With transition-state theory on optB88-vdW//r2SCAN+rVV10, we obtain for the reaction RuO4 → RuO4* (between the inhibitors) at a full inhibitor layer of butanoic acid (bound by nPrCOOH → C4H7O2* + ½ H2; 6.1 per nm²), less one molecule per cell, on clean copper (111) surface (at a gas pressure of 10 Pa, in a 1.48 nm² simulation cell) (remark: not checked against measurements; from a constrained structure, not a true saddle; the inhibitors move aside, over an unknown barrier; the top may be a constrained point on the way into the layer; with estimated vibrations) a common logarithm of the rate coefficient for the reverse process (per second) at 250 °C of -3.7 and a log10 of the reaction probability at 250 °C of 0.0.

With harmonic transition-state theory on r2SCAN+rVV10//rev-vdW-DF2, we obtain for Ir(CH2CHCH2)(a) → Ir(CH2CHCH)(a) + H(a) on IrAl(110)-Al/Ir (remark: the same calculation in rev-vdW-DF2 missed its lab check on barriers) a log10 of the forward rate coefficient in s⁻¹ at 200 °C of 6.2, a log10 of the forward rate coefficient in s⁻¹ at 300 °C of 7.3, a log10 of the forward rate coefficient in s⁻¹ at 400 °C of 8.1 and a base-10 logarithm of the per-site reverse rate constant in s⁻¹ at 300 °C and unit coverages of 4.8.

With RPBE on rescaled PBEsol geometries, we obtain for the (201) surface of RuAl (Pm-3m) (unreconstructed, vicinal to Al-ended (100), second lowest-energy edge termination in PBEsol at midway chemical potentials, whose least coordinated atom is Al with 8 neighbours, with 0.5 fewer Al atoms per period than the crystal and its terraces would have) (remark: not checked against measurements) a work function of 4.16 eV.

Calculations on H atom elimination from GeHCl upon gas-phase electron capture to leave the GeCl⁻ anion with ωB97M-V//ωB97X-D3(BJ) (remark: not checked against measurements) yield a 0 K thermochemical threshold energy of 1.55 eV.